Calculated properties

LDA predicts that Zr4Ag3 (100) (I4/mmm) (5.0 Å thick layer) has a work function Φ of 3.27 eV.
r2SCAN predicts that Sc4RhInGa2 (11-20) (R-3m) (9.5 Å thick layer) has a work function Φ of 3.56 eV.
r²SCAN+SOC predicts that TiRu6Al5 (010) (Cmmm) (19.0 Å thick layer) has a work function Φ of 4.73 eV.
PBEsol gives a (101) film of Ta2Al (about 10 Å thick, with Ga for the outermost Al) a work function Φ of 4.19 eV.
rVV10 predicts that the (110) surface of Mg2Rh (I4/mmm) (11.2 Å film) has a work function Φ of 4.22 eV.
r²SCAN+D3(BJ) predicts that Sc5AuCu4 (110) (P4/mmm) (9.2 Å thick layer) has a work function Φ of 3.62 eV.
r2SCAN predicts that FeAl5 (001) (Pmma) (13.9 Å thick layer) has a work function Φ of 4.36 eV.
HSE12s predicts that the (110) surface of MgScAu2 (Fm-3m) (9.3 Å film) has a work function Φ of 3.77 eV.
r2SCAN gives Hf4GeSi (101) (P4/mcc) (10.2 Å thick layer) a work function Φ of 3.46 eV.
vdW-DF-cx predicts that BaRhPd2Ga4 (11-20) (R-3m) (4.2 Å thick layer) has a work function Φ of 3.48 eV.
PBEsol+U gives the (110) surface of Mg3Gd (Fm-3m) (5.1 Å film) (remark: not the ground state) a work function Φ of 3.45 eV.
rev-vdW-DF2 gives a (110) film of YSi2 (about 8 Å thick, with Sc for the outermost Y) a work function Φ of 4.20 eV.
r2SCAN gives a (101) film of Y3Rh2Sn (about 10 Å thick (on the ordered crystal's own axes), with Pt for the outermost Rh) a work function Φ of 3.69 eV.
r2SCAN gives Ca3Ga4Si2 (001) (C2/m) (16.5 Å thick layer) a work function Φ of 3.79 eV.
r²SCAN+D3(BJ) predicts that a two-dimensional structure of NbMo2Se6 (Cm) (1L) has a work function Φ of 5.54 eV.
r2SCAN predicts that TiIrZnGa (110) (F-43m) (6.5 Å thick layer) has a work function Φ of 4.41 eV.